{"formula": "interstitial hydrogen in amorphous indium tungsten zinc oxide (In:W:Zn = 3:1:2)", "case": "155-atom cell, configuration 6, Fermi energy at the conduction band edge, ½H2 reference", "xc": "DD-PBE0", "remark": "a learned potential made the glass; not checked against measurements", "minimum formation energy among the sites for charge +1 [eV]": -0.27, "E_form at the most stable site (q = -1, hydride only for q = -1) [eV]": -0.65}
{"formula": "interstitial hydrogen in amorphous indium aluminum zinc oxide (In:Al:Zn = 3:1:2)", "case": "154-atom cell, configuration 5, Fermi energy at the conduction band edge, ½H2 reference", "xc": "r²SCAN", "remark": "a learned potential made the glass; not checked against measurements", "minimum formation energy among the sites for charge +1 [eV]": -1.20, "E_form at the most stable site (q = -1, hydride only for q = -1) [eV]": 0.98}
{"formula": "H interstitial in amorphous In-Ti-O (In:Ti = 5:1)", "case": "155-atom cell, configuration 1, Fermi energy at the conduction band edge, ½H2 reference", "xc": "HSE06 (relaxed in HSE06)", "remark": "a learned potential made the glass; not checked against measurements", "minimum formation energy among the sites for charge +1 [eV]": -1.30, "E_form at the most stable site (q = -1, hydride only for q = -1) [eV]": 0.37}
{"formula": "interstitial H in amorphous In-Ga-Sn-Zn oxide (In:Ga:Sn:Zn = 2:1:1:2)", "case": "145-atom sample no. 3, Fermi level at the conduction band minimum, against ½H2", "xc": "DD-PBE0", "remark": "a learned potential made the glass; not checked against measurements; includes a lasting rearrangement of the glass", "lowest formation energy over all sites for a hydroxyl next to two trapped electrons at charge -1 [eV]": -0.64}
{"formula": "H interstitial in amorphous In-Ge-O (In:Ge = 5:1)", "case": "155-atom cell, configuration 1, Fermi energy at the conduction band edge, ½H2 reference", "xc": "r²SCAN", "remark": "a learned potential made the glass; not checked against measurements; the trap may ionise in a larger cell", "lowest formation energy over all sites for a hydroxyl next to two trapped electrons at charge -1 [eV]": 0.58}
{"formula": "interstitial H in amorphous In-Ga-Zn oxide (In:Ga:Zn = 3:2:1)", "case": "174-atom sample no. 8, Fermi level at the conduction band minimum, against ½H2", "xc": "HSE06 (relaxed in HSE06)", "remark": "a learned potential made the glass; not checked against measurements; includes a lasting rearrangement of the glass", "lowest formation energy over all sites for a hydroxyl next to two trapped electrons at charge -1 [eV]": -0.01}
{"formula": "interstitial hydrogen in amorphous indium gallium zinc oxide (In:Ga:Zn = 1:1:4)", "case": "156-atom cell, configuration 6, Fermi energy at the conduction band edge, ½H2 reference", "xc": "DD-PBE0", "remark": "a learned potential made the glass; not checked against measurements", "lowest formation energy over all sites for a hydroxyl next to two trapped electrons at charge -1 [eV]": 0.01}
{"formula": "interstitial hydrogen in amorphous indium tin zinc oxide (In:Sn:Zn = 4:1:1)", "case": "150-atom cell, configuration 2, Fermi energy at the conduction band edge, ½H2 reference", "xc": "DD-PBE0", "remark": "a learned potential made the glass; not checked against measurements", "minimum formation energy among the sites for charge +1 [eV]": -1.30, "E_form at the most stable site (q = -1, hydride only for q = -1) [eV]": 0.69}
{"formula": "V_O defect in amorphous In-Zn oxide, In/Zn = 1/3", "case": "153-atom cell, configuration 2, Fermi energy at the conduction band edge, ½O2 reference", "xc": "HSE06", "remark": "a learned potential made the glass; not checked against measurements; corrected for the glass's own relaxation", "minimum formation energy among the sites for charge +2 [eV]": 1.57}
{"formula": "interstitial H in amorphous In-Hf-Zn oxide (In:Hf:Zn = 3:1:2)", "case": "mean over samples, Fermi level at the conduction band minimum, against ½H2", "xc": "HSE06 (relaxed in HSE06)", "remark": "a learned potential made the glass; not checked against measurements", "minimum formation energy among the sites for charge +1 [eV]": -0.84, "E_form at the most stable site (q = -1, hydride only for q = -1) [eV]": 0.35}